Computed values

a near-interface Pt–H complex (Pt on the Si site) in Si4O5N2/Si(001) (3.4 angstroms inside the silicon from interface 1) was studied in DFT-HSE06 (remark: one site in one model; this method missed its lab check), where its isotropic Pt-195 hyperfine coupling of the atom with the most spin (charge state 0) equals 205.6 MHz.